Task: estimate the r2SCAN result for a Re atom occupying a Bi lattice site in kawazulite (Bi2Te2Se) (sublattice concentration 1/14).
Answer: calculated electronic gap between occupied and empty levels 0.000 eV

Q: What does HSE06 give for V substituting for Mo (site 1 of 2) in Zn3Mo2O9 in P21/m (1 in 4)?
A: The calculated electronic gap between occupied and empty levels is 0.000 eV.

Task: estimate the HSE06+D3(BJ) result for Sn substituting for Te (site 1 of 5) in In2Te5(I) in Cc (10% Sn).
Answer: calculated electronic gap between occupied and empty levels 0.109 eV

Q: What does HSE06 give for an As atom occupying a S lattice site (site 2 of 6) in monoclinic Mg3Cd4S6Se in Cm (sublattice concentration 1/12)?
A: The calculated electronic gap between occupied and empty levels is 1.307 eV, the total spin moment per cell is 1 μB and the largest atomic spin magnetic moment is 0.344 μB.

Q: What does LDA give for an As atom occupying a Te lattice site (next to 2 Cd and 2 Hg) in triclinic Cd5Hg3Se6Te2 in P1 (sublattice concentration 1/4)?
A: The calculated electronic gap between occupied and empty levels is 0.000 eV.

Q: What does WC give for monoclinic CdHg3ZnS5 in Cm?
A: The calculated electronic gap between occupied and empty levels is 0.000 eV.

Q: What does B1WC give for neutral O in an interstitial position in hexagonal BaPtTe in P63/mmc (supercell size: 24 atoms) (remark: doubtful)?
A: The calculated electronic gap between occupied and empty levels is 0.152 eV and the total spin moment per cell is 0.000 μB.

Q: What does r2SCAN give for Sb substituting for Sn in In2SnS in I-42d (1 in 8)?
A: The calculated electronic gap between occupied and empty levels is 0.000 eV.

Q: What does HSE06 give for triclinic MgV4O10 in P-1?
A: The calculated electronic gap between occupied and empty levels is 2.554 eV and the largest atomic spin magnetic moment is 0.993 μB.

Task: estimate the RS-DDH result for a neutral vacant F site (site 1 of 3) in monoclinic KTeOF3 in P21 (supercell size: 24 atoms).
Answer: calculated electronic gap between occupied and empty levels 4.372 eV, total spin moment per cell 1 μB and largest atomic spin magnetic moment 0.118 μB

Q: What does AM05 give for a neutral vacant Si site (site 1 of 3) in monoclinic SiGe in C2 (supercell size: 30 atoms)?
A: The calculated electronic gap between occupied and empty levels is 0.000 eV.

Q: What does PBE0-1/3 give for an Ag atom occupying a Zn lattice site in monoclinic Lu2ZnO4 in C2/m (sublattice concentration 1/4)?
A: The calculated electronic gap between occupied and empty levels is 3.108 eV, the total spin moment per cell is 1 μB and the largest atomic spin magnetic moment is 0.409 μB.